{"compound": "β-Si3N4(0001) with surface group densities of 6.0 nm⁻² for NH2 and 6.0 nm⁻² for NH", "system": "etch step (*N)2SiF2 + HCl(g) + NH3(g) → (*N)SiClF2 + *NH + NH3(g) (HCl breaking the Si-N back bond, with NH3 as the proton's relay; once the site has reacted with 1 HF; the site also has a dative bond to *NH2), 1.50 nm² cell", "method": "HSE06-D3(BJ)//r2SCAN+rVV10", "remark": "other bonds change too", "calculated gap of the thin slab with its surface states (after the step, with any gaseous product gone) [eV]": 4.44, "highest occupied level of the slab (after the step, with any gaseous product gone, relative to vacuum) [eV]": -5.36, "lowest unoccupied level of the slab (after the step, with any gaseous product gone, relative to vacuum) [eV]": -0.93}
{"compound": "Si(110):H (1 H per top Si)", "system": "etch step F2(g) → F (on the site's neighbour Si) + F (on the site's own Si), with the surface's Si-Si parted (the first reaction of F2 near the Si-Si back bond of (*Si)(*SiH)SiF2; once the site has reacted with 1 HF), 1.25 nm² cell", "method": "r2SCAN+rVV10", "remark": "its k-points omit Γ, so the gap may be too wide", "calculated gap of the thin slab with its surface states (before the step) [eV]": 2.05, "calculated gap of the thin slab with its surface states (with the products adsorbed) [eV]": 2.07}
{"compound": "amorphous Si2N2O with 1.7 NH2, 3.4 OH and 3.4 NH per nm²", "system": "etch step (*O)2Si(OH)2 + H2O(g) → (*O)Si(OH)3 + *OH (H2O breaking the Si-O back bond, with a neighbouring group of the surface as the proton's relay; once the site has reacted with 1 H2O), at the Si that starts bonded to O at 1.60, O at 1.63, O at 1.63 and O at 1.63 Å, whose 1.63 Å bond breaks, 1.18 nm² cell", "method": "HSE06-D3(BJ)//r2SCAN+rVV10", "remark": "its edge-sharing tetrahedra may be unusually reactive; one patch of a glass that a learned potential made; one site of one small amorphous model; the surface is metastable, as it has a lower form", "calculated gap of the thin slab with its surface states (with the products adsorbed) [eV]": 5.23}
{"compound": "a-SiO2 (1.4 free OH nm⁻²)", "system": "etch step (*O)SiF3 + HF(g) + NH3(g) → *OH + NH3(g) + SiF4(g) (HF breaking the last Si-O back bond, with NH3 as the proton's relay; once the site has reacted with 2 HF), at the Si that starts bonded to F at 1.56, F at 1.57, F at 1.58 and O at 1.59 Å, whose 1.59 Å bond breaks, 1.45 nm² cell", "method": "HSE06-D3(BJ)//r2SCAN+rVV10", "remark": "one patch of a glass that a learned potential made; one site of one small amorphous model; the saddle covers only a later part of the step; the surface is metastable, as it has a lower form", "calculated gap of the thin slab with its surface states (at the transition state) [eV]": 6.83}
{"compound": "uncovered GaP (110) crystal face", "system": "etch step *PH2 + *PH → *P + PH3(g) (PH3 forming from PH2 and a neighbouring PH; once the site has reacted with 3 HCl), 1.25 nm² cell", "method": "r2SCAN+rVV10", "remark": "its k-points omit Γ, so the gap may be too wide", "calculated gap of the thin slab with its surface states (at the transition state) [eV]": 1.80}
{"compound": "hydroxylated α-Al2O3(0001) with 15.3 bridging OH per nm²", "system": "reaction O-H* + O-W(NtBu)2(NMe2)* → (O)2W(NtBu)2* + HNMe2 (later ligand exchange; following O-H* + W(NtBu)2(NMe2)2 → O-W(NtBu)2(NMe2)* + HNMe2; the grafted W is bonded to one O and two OH of the surface), 1.37 nm² cell", "method": "HSE06-D3(BJ)//r2SCAN+rVV10", "calculated gap of the thin slab with its surface states (before the step) [eV]": 4.10, "highest occupied level of the slab (before the step, relative to vacuum) [eV]": -5.02, "lowest unoccupied level of the slab (before the step, relative to vacuum) [eV]": -0.92, "calculated gap of the thin slab with its surface states (at the transition state) [eV]": 4.66}
{"compound": "bare GaN(10-10)", "system": "etch step CF3I(g) → CF3 (on 1 Ga) + I (on 1 Ga), where the CF3 is held only through its F, with no bond from its C to the surface (CF3I breaking its C-I bond), 0.99 nm² cell", "method": "HSE06-D3(BJ)//r2SCAN+rVV10", "remark": "a far lower form of the product probably exists", "calculated gap of the thin slab with its surface states (with the products adsorbed) [eV]": 1.84}
{"compound": "Ge(111):H (1 H per top Ge)", "system": "etch step (*Ge)GeF3 → *GeF + GeF2(g) (GeF2 leaving; once the site has reacted with 2 HF), 1.25 nm² cell", "method": "r2SCAN+rVV10", "remark": "its k-points omit Γ, so the gap may be too wide; may include the relief of strain in an etched pit", "calculated gap of the thin slab with its surface states (after the step, with any gaseous product gone) [eV]": 1.60}